UNa2O3 (C2/m, no. 12) by MACE-MPA-0+D3(BJ) (machine-learned potential) → E_f -2.56 eV per atom
BiNi4Hf4Sb3 (Fmm2, no. 42) by OFR2 (remark: doubtful: it includes the strain energy of another functional's geometry) → E_f -0.44 eV per atom
Ga5NAs2Sb2 (R3m, no. 160) by DFT-PBEsol → E_f -0.02 eV per atom
ordered MnAl0.5Ga0.5 (P4/mmm, no. 123) by SevenNet-0 (machine-learned potential) → E_f -0.24 eV per atom